{"formula": "Si3N4(10-10) (β), bare then modified, 2 N ⟶ 3 O at 3.0 nm⁻²", "case": "recoil ejection of SiO3 from the surface, 27.13 eV recoil along the outward surface normal applied to SiO3 as a unit, bridging ligands included, 1 Si-N and 3 O-Si surface bonds, Si 1.04 Å beneath the topmost atom, 1.32 nm² supercell, T = 0 K, single MD trajectory", "xc": "r2SCAN molecular dynamics", "force pulling the SiO3 back (at 66.2 fs) [eV/Å]": 2.30, "force pulling the SiO3 back (at 78.61 fs) [eV/Å]": 2.02, "force pulling the SiO3 back (at 93.87 fs) [eV/Å]": 0.76, "force pulling the SiO3 back (at 110.17 fs) [eV/Å]": 0.27}